Calculated properties

Task: estimate the r2SCAN+rVV10 result for AlP(100)/tetragonal ZrO2(100), lattice match 2.
Answer: ideal work of separation (W_sep) 2.23 J m-2, closest atomic contact across the interface 1.79 Å and interface dipole barrier 1.91 eV

Task: estimate the r2SCAN+rVV10 result for the V(110)/MgO(001) interface (remark: this method failed a lab check: a work of adhesion's change between two substrates).
Answer: separation work 1.14 J m-2, work of adhesion (limited to the metal's work of cohesion) 1.14 J m-2 and Young contact angle θ_Y 128 °

Q: What does r2SCAN+rVV10 give for PtSb(10-10)/Ge(110) (remark: this method failed a lab check: work of separation)?
A: The ideal work of separation (W_sep) is 1.78 J m-2.

Q: What does r2SCAN+rVV10 give for Sc3InN(110)/LaTaO4(100) (remark: this method failed a lab check: work of separation)?
A: The ideal work of separation (W_sep) is 1.58 J m-2.

Q: What does r2SCAN+rVV10 give for SrGa2Te4(110)/MgBr2(0001), lattice match 2?
A: The ideal work of separation (W_sep) is 0.112 J m-2, the closest atomic contact across the interface is 3.70 Å and the interface dipole barrier is 0.0661 eV.

Q: What does r2SCAN+rVV10 give for ThOS(001)/tetragonal BaTiO3(100), lattice match 2?
A: The ideal work of separation (W_sep) is 0.840 J m-2, the closest atomic contact across the interface is 2.05 Å and the interface dipole barrier is 0.322 eV.

Q: What does r2SCAN+rVV10 give for CoAl(110) on LaAlO3(11−20) (rhombohedral perovskite structure) (remark: this method failed a lab check: a work of adhesion's change between two substrates)?
A: The separation work is 1.41 J m-2, the work of adhesion (limited to the metal's work of cohesion) is 1.41 J m-2 and the Young contact angle θ_Y is 118 °.

Q: What does r2SCAN+rVV10 give for Ca(110)/LaFeO3(100) (remark: this method failed a lab check: work of separation)?
A: The ideal work of separation (W_sep) is 2.36 J m-2.